Calculations on the S(O)–F(O) complex in baddeleyite-type HfO2 (charge 0, spin 1/2, on the O site with 3 Hf at a mean 2.08 Å and the O site with 3 Hf at a mean 2.08 Å, about C1 symmetry, nucleus: Hf with 6 O at 2.03 to 2.32 Å and 1 S at 2.40 Å, 4.45 Å from the atom with the most spin) with PBEsol on HSE06 geometries (remark: hardly checked against measurements for such a metal; this charge is never the stable one; the orbital term is left out, and may be large; the isotropic part lacks core polarization) yield an A_iso(¹⁷⁷Hf) of 9.06 MHz and a ¹⁷⁷Hf anisotropic hyperfine parameter b (A∥ = a + 2b) of 0.46 MHz. With hybrid DFT (HSE06), we obtain for Sc on Hf's site next to Sc on Hf's site in HfZrO4 (Pc) (polar orthorhombic phase, Hf and Zr in alternate (001) planes, charge -1, spin 1/2, about C1 symmetry, nucleus: Hf with 7 O at 2.03 to 2.28 Å, 4.67 Å from the atom with the most spin) (remark: this charge is never the stable one; the isotropic part lacks core polarization) an A_iso(¹⁷⁷Hf) of 4.56 MHz and a ¹⁷⁷Hf anisotropic hyperfine parameter b (A∥ = a + 2b) of 1.04 MHz.